Computed values

[HSE06] β-Si₃N₄, arsenic at the silicon position, minimum-energy configuration at every charge state (remark: not checked against measurements): relaxation volume (charge +1, Fermi level at the valence band top) = 2.4 Å³, relaxation volume (charge +1, Fermi level at the conduction band bottom) = 4.6 Å³, slope of the formation energy with tensile biaxial strain in the (001) plane (charge +1, Fermi level at the valence band top) = -73 meV/%, slope of the formation energy with tensile strain under uniaxial stress along [100] (charge +1, Fermi level at the valence band top, minimum over orientations) = -25 meV/%, slope of the formation energy with tensile strain under uniaxial stress along [100] (charge +1, Fermi level at the valence band top, maximum over orientations) = -15 meV/%
[DD-r2SCAN] Si, hafnium in an interstitial position, minimum-energy configuration at every charge state (remark: the spin is unsure): relaxation volume (charge +1, Fermi level at the valence band top) = 14.0 Å³, relaxation volume (charge +1, Fermi level at the conduction band bottom) = 11.3 Å³, slope of the formation energy with tensile biaxial strain in the (001) plane (charge +1, Fermi level at the valence band top) = -109 meV/%, slope of the formation energy with tensile strain under uniaxial stress along [110] (charge +1, Fermi level at the valence band top) = -51 meV/%
[r2SCAN] AlN, boron–germanium complex (B_Al–Ge_Al), minimum-energy configuration at every charge state (remark: not checked against measurements): relaxation volume (charge -1, Fermi level at the valence band top) = 3.5 Å³, relaxation volume (charge -1, Fermi level at the conduction band bottom) = -3.2 Å³, slope of the formation energy with tensile biaxial strain in the (001) plane (charge -1, Fermi level at the valence band top) = -145 meV/%, slope of the formation energy with tensile strain under uniaxial stress along [100] (charge -1, Fermi level at the valence band top, minimum over orientations) = -115 meV/%, slope of the formation energy with tensile strain under uniaxial stress along [100] (charge -1, Fermi level at the valence band top, maximum over orientations) = 76 meV/%
[HSE06] beta-Ga₂O₃, zinc–vacancy complex (Zn_Ga–v_Ga), at the lowest point of the migration energy curve (remark: the pair may not be bound; a rival form or path lies close; not checked against measurements): relaxation volume (charge -4, Fermi level at the valence band top) = 9.5 Å³, relaxation volume (charge -4, Fermi level at the conduction band bottom) = -20.2 Å³
[DD-r2SCAN] α-quartz SiO2 (P3221), Al on Si's site next to a vacancy of O, in its lowest form at each charge (remark: not checked against measurements): relaxation volume (charge -1, Fermi level at the valence band top) = 4.5 Å³, relaxation volume (charge -1, Fermi level at the conduction band bottom) = -16.1 Å³, slope of the formation energy with tensile biaxial strain in the (001) plane (charge -1, Fermi level at the valence band top) = -29 meV/%, slope of the formation energy with tensile strain under uniaxial stress along [100] (charge -1, Fermi level at the valence band top, minimum over orientations) = -26 meV/%, slope of the formation energy with tensile strain under uniaxial stress along [100] (charge -1, Fermi level at the valence band top, maximum over orientations) = -3 meV/%
[PBEsol] rock-salt ZrN, sulfur–vacancy complex (S_N–v_N), at the lowest point of the migration energy curve (remark: a rival form or path lies close; not checked against measurements): relaxation volume = 10.9 Å³
[r2SCAN] monoclinic HfO₂, copper in an interstitial position, at the lowest point of the migration energy curve (remark: not checked against measurements): relaxation volume (charge +1, Fermi level at the valence band top) = 5.9 Å³, relaxation volume (charge +1, Fermi level at the conduction band bottom) = 6.7 Å³
[PBEsol] PtSi (Pnma, no. 62), germanium at the platinum position (remark: the crystal distorts easily, so it may depend on the cell): relaxation volume (192-site supercell) = 5.9 Å³, distance from the defect atom to the nearest Si atom = 2.43 Å, displacement of the Ge defect atom from the center of its site = 0.13 Å, Bader charge of the Ge defect atom = 0.06 e